Computed values

r2SCAN predicts that an O atom (bonded to 1 In, 1 Ga and 2 Zn; 2.92 Å from the defect) at an O vacancy (charge 0; the missing O was bonded to 2 Ga and 1 Zn; nearest metals Zn at 1.6 Å, Ga at 1.8 Å, Ga at 1.8 Å, Zn at 3.2 Å and In at 3.4 Å) in amorphous InGaZnO4 (cooled at 270 K/ps) (remark: not checked against measurements; a learned potential made the glass; with the core hole its sign may differ) has an O 1s binding energy shift without final-state effects, relative to the O average in the defect-free film of 0.37 eV and an initial-state chemical shift of the O 1s XPS binding energy from the same atom's defect-free value of 0.11 eV.